Computed values

F at the Σ11 (113)[1-10] symmetric tilt grain boundary in bcc Mo, interstitial, 3.04 solute atoms per nm²
functional: r2SCAN + Landauer transport
remark: this method missed its lab check on pure metals' clean boundaries; the solute changed the boundary's structure; may not be converged
solute contribution to the specific grain boundary resistance: 0.201 fΩ m²
specific resistance: 1.06 fΩ m²
1 − T̄ (T̄ = mean electron transmission probability): 56.4 %
Landauer G/A: 0.5324 ×10¹⁵ S/m²

HfO₂(001) (monoclinic phase, bare surface), etch step *Hf + *OH + HBr(g) → *Hf-Br + H2O(g) (HBr turning OH into H2O; once the site has reacted with 1 HBr), 1.06 nm² cell
functional: rev-vdW-DF2//r2SCAN+rVV10
remark: not checked against measurements; a higher saddle may lie on the way; a lower path may exist; the reference surface relaxed to a lower form; the saddle covers only a later part of the step; the saddle covers only part of the step; the surface is metastable, as it has a lower form
reverse activation barrier relative to the adsorbed products: 0.32 eV

hexagonal lanthanum(III) oxide, diffusion of the B_La-V_La complex, path: the lowest for long-range travel within one plane, charge -3
functional: PBEsol
remark: a rival form or path lies close; not checked against measurements
lowest principal value of the elastic dipole difference, saddle point minus orientation-averaged ground state (positive = expansive): -14.3 eV
second-largest eigenvalue of the migration dipole tensor P_sad − ⟨P_gs⟩, ground state averaged over its orientations, positive sign for dilation: -7.3 eV
highest principal value of the activation elastic dipole tensor (saddle point minus orientation-averaged ground state, positive for expansion): 4.4 eV

N-doped amorphous Ga-Zn-O (one N_O, Ga:Zn = 1:2), at an O site originally bonded to Ga at 1.87 Å, Zn at 1.99 Å, Zn at 2.20 Å, Zn at 2.21 Å, Fermi level at the conduction band minimum, against ½N2 and ½O2
functional: r2SCAN
remark: a learned potential made the glass; not checked against measurements, and a related check on crystals missed; a single hole may be bound too weakly; one site in one model
defect formation energy E^f[X^q] for q = 0: 4.14 eV

Li adsorbed on free-standing monolayer 1T-PtSe₂
functional: rev-vdW-DF2
equilibrium charge state at midgap: 1 e

Sc₄BCl₆ [Pbam, orthorhombic], r2SCAN structure, axes c < a < b
functional: LAK
average Fermi velocity: 2.56 ×10⁵ m/s

Si-O hydrolysis step in acidic wet etching of SiO₂ (modeled by the Si(OH)₃-OSi(OH)F₂ cluster) with aqueous H₃O⁺, 3 further explicit waters, etchant at 1 mol/L, associative path
functional: ωB97M-V/SMD//B3LYP-D4
remark: this method missed its lab check; in ωB97M-V/SMD it lies below a neighboring minimum, so is no barrier from that side; probably too high, as the hydronium must stay beside the bond
activation free energy from the separated reactants to the first transition state (Si–O bond formation) at 25 °C: 65.3 kJ/mol
Gibbs energy ΔG of transition state 2 (transfer of hydrogen) relative to the infinitely separated reactants at 25 °C: 82.1 kJ/mol
Gibbs free energy of TS3 (Si-O bond cleavage and H transfer) relative to the separated reactants at 25 °C: 83.7 kJ/mol

the aqueous equilibrium [HfCl(OH)3(H2O)2] ⇌ [HfCl(OH)4(H2O)]⁻ + H⁺
functional: LC-ωPBE-D3(BJ)/SMD//B3LYP-D4 with no outer waters and a literature proton hydration energy
remark: the same calculation in ωB97M-V/SMD missed its lab check; the method's mean absolute error on like measurements is 4.1 log units
pKa (25 °C): 8.3